First-principles data

r²SCAN+rVV10 gives the added Ga atom (originally bonded to 6 F) carrying 3 CH3 (the surface has 3 F fewer) on (01-12) GaF3 with one additional GaF3 unit (in-plane supercell area: 2.01 nm2) (remark: a state may be metastable) a Bader charge of the Ga atom of 1.43 e, a total Bader charge of the ligands of -0.98 e, an outward displacement of the Ga atom of 1.29 Å, a length of the Ga atom's shortest bond to the surface of 1.98 Å and a number of the Ga atom's remaining bonds to the surface of 1.

r2SCAN gives Ga_Ge in Ge a Bader charge of the Ga atom (defect charge -1) of 0.35 e.

r2SCAN predicts that Ga_Li in rhombohedral NbLiO3 (R3c) has a Bader charge of the Ga atom (defect charge +2) of 2.02 e.

r²SCAN+rVV10 gives a neutral Ga atom on Si's site in H-terminated 4H-SiC(000-1) (computational cell spanning 0.98 nm^2) (remark: a state is metallic, and so sensitive to the k-mesh; charges from the smooth valence density) a Bader charge of the Ga atom (in the second atomic layer) of 1.26 e, a Bader charge of the Ga atom (in the fourth atomic layer) of 1.27 e and a Bader charge of the Ga atom (in the sixth atomic layer) of 1.25 e.

r2SCAN gives Ga_C in 4H-SiC (Wyckoff 2b site, 4-fold coordinated by Si, mean neighbour distance 1.88 Å) (remark: this charge state isn't settled; may be far off, from a poor partition) a Bader charge of the Ga atom (defect charge +2) of -0.41 e and a Bader charge of the Ga atom (defect charge +1) of -0.77 e.

r2SCAN predicts that Ga_Zr in ZrHfO4 (Cmmm) has a Bader charge of the Ga atom (defect charge +2) of 2.00 e and a Bader charge of the Ga atom (defect charge -1) of 2.02 e.

r²SCAN+rVV10 predicts that Ga_Cd in wurtzite CdSe has a Bader charge of the Ga atom (defect charge +1) of 1.13 e.

r²SCAN+rVV10 predicts that a top Ga atom (originally bonded to 3 O) carrying 1 acac (the surface has 1 H on its O atoms) on bare β-Ga2O3(010) (1.37 nm² cell) (remark: the surface is metastable, as it has a lower form) has a Bader charge of the Ga atom of 2.01 e, a total Bader charge of the ligands of -0.64 e, an outward displacement of the Ga atom of 0.46 Å, a length of the Ga atom's shortest bond to the surface of 1.82 Å and a number of the Ga atom's remaining bonds to the surface of 3.

r2SCAN gives Ga_C in cubic diamond (C) (remark: this charge state isn't settled) a Bader charge of the Ga atom (defect charge +1) of 1.34 e.

r2SCAN predicts that Ga_Al in zinc blende AlP has a Bader charge of the Ga atom (defect charge 0) of 0.93 e.

r2SCAN predicts that Ga on Al's site in ScAl7N8 (Cm) (an ordered alloy, on the 2a site with 4 N neighbours at a mean 1.91 Å) has a Bader charge of the Ga atom (defect charge 0) of 1.63 e.

r2SCAN predicts that Ga_Ti in tetragonal TiBaO3 (remark: the perfect host is probably unstable at 0 K) has a Bader charge of the Ga atom (defect charge +1) of 2.02 e and a Bader charge of the Ga atom (defect charge -1) of 1.98 e.

r2SCAN gives Ga_Si in zinc blende GeSi a Bader charge of the Ga atom (defect charge -1) of 0.35 e.